First-principles data

DD-RSH-CAM gives Li replacing Al (Li_Al) in wurtzite AlN an emission FWHM at 300 K for electron capture in charge state -1 of 0.64 eV. r2SCAN+rVV10 predicts that cation–anion codoped Pca2₁ HfO2 (La on 6.25% of cation sites, F on 3.12% of anion sites) (at zero stress, one Hf30La2O62F2 SQS realization, spatially uniform switching, roles of polar and spacer layers exchanged) has a transition-state cell volume normalised by the number of cation sites of 35.86 Å3 and a calculated electronic band gap (at the transition state) of 5.3 eV. r2SCAN+rVV10 gives the reaction Si-O + HF → Si-F + H-O of one molecule with one Si-O bond in amorphous SiO2 with one OH group to six Si (modelled as Si36O75H6) (at one 1.61 Å bond picked for a low transition state, with the attacked Si bonded to 4 O, and the leaving O to 2 Si at an angle of 130° to the bond, with the molecule beside it, before it reacts) (remark: the glass is a bond-switching model) a Bader charge on the attacked Si atom of 3.26 e, a q_Bader(leaving O) of -1.63 e, a Bader charge q of the F from the incoming molecule of -0.80 e and a Bader charge of the transferred hydrogen of 0.76 e. PBEsol on HSE06 geometries gives a vacancy on the P sublattice (V_P) in ZB InP (charge 0, spin 1/2, about D2d symmetry, nucleus: In with 4 P at 2.56 to 2.57 Å, 4.33 Å from the atom with the most spin, mean of 8 alike) (remark: this charge is never the stable one; a mean over unlike nuclei or directions) a spin-up minus spin-down electron count in the atom's Voronoi cell of 0.010 electrons. ωB97M-V/SMD//B3LYP-D4 with 12 explicit outer waters gives aqueous [Ga(C2H4NO2)(OH)(H2O)3]⁺ (octahedral, singlet, ligand bound by 1 amine N and 1 carboxyl O; ligand, in any protonation state: glycinate) a summed IAO partial charge of the outer waters of 0.25 e. scalar-relativistic PBE0 predicts that the isolated neutral B–Hg diatomic system (lowest state found, referenced to the free atoms) (remark: not checked against measurements) has a pair potential V(r) at r = 0.5 Å of 655.7 eV, a pair potential V(r) at r = 0.6 Å of 378.4 eV, a pair potential V(r) at r = 0.7 Å of 222.4 eV, a pair potential V(r) at r = 0.8 Å of 132.5 eV, a pair potential V(r) at r = 0.9 Å of 80.89 eV and a pair potential V(r) at r = 1 Å of 50.54 eV. r2SCAN+rVV10 predicts that a shorted metal/GaN/metal structure ((0001)-oriented wurtzite film, Re(0001) electrodes) (8 cation planes thick, hcp Re strained to fit the film, abrupt single-domain model) (remark: not checked against measurements) has an out-of-plane polarization ratio P_mid-film/P_bulk of 102 %. B3LYP-D4/C-PCM predicts that Si-Si bond breaking by a pair of HF molecules in water for silicon modeled as a SiH2(SiH3)-SiH3 cluster (3 additional explicit water molecules, 1 M preassociated etchant, direct pathway without adduct formation) (remark: this method missed its lab check) has a Gibbs free energy increase at 25 °C between the two points that define the ωB97M-V barrier of 140.8 kJ/mol. rev-vdW-DF2 gives adsorbed CoCl2 + adsorbed Si → adsorbed CoCl + adsorbed SiCl on Si-terminated CoSi2(111) (remark: this method puts whole depositions too far uphill) a Δ_rE for separately adsorbed species of -0.31 eV. transition-state theory on r2SCAN+rVV10 (no better than guessing on published processes) predicts that the initial uptake of HfCl4 after the inhibitor iodoethane (100 Pa; a full layer wherever it stays) on bare Cu(111) versus amorphous HfO2 with 6.7 OH per nm² (precursor at 10 Pa) (remark: this method missed its lab check on sticking probabilities; first steps on ideal surfaces, not a film's selectivity; one patch of a glass that a learned potential made; the limits are for a further step that takes 1 s or no time; this approach missed its lab check on selectivity; uptake on HfO2 may be too high) has a lower limit of log_10[R_uptake(Cu(111))/R_uptake(HfO2)] at 350 °C of -6.3 and an upper bound for the uptake rate on Cu(111) relative to that on HfO2, as log10, at 350 °C of 0.8. HSE06 ΔSCF on r2SCAN+rVV10 geometries predicts that an O atom (bonded to C and Si, and to Si of the surface) of intact adsorbed SiMe3(OMe) on dehydrated a-SiO2 (strained, exposed Si sites, 1.4 free OH nm⁻²) (adsorbed at a surface density of 0.69 × 10¹⁴ per cm²) (remark: its lab check passed, but had no case like this; one small patch, and a learned potential made the glass; the surface is metastable, as it has a lower form) has a BE(O 1s) relative to E_vac of the surface prior to adsorption (single-line experimental calibration) of 540.05 eV and an O 1s BE shift from the substrate signal of 1.89 eV. B2GP-PLYP-D3(BJ)//ωB97X-D3(BJ) predicts that F⁻ production by DEA to gas-phase ReOF3 with ReOF2 as the neutral fragment (remark: not checked against measurements) has a thermodynamic threshold energy at 0 K of 0.68 eV.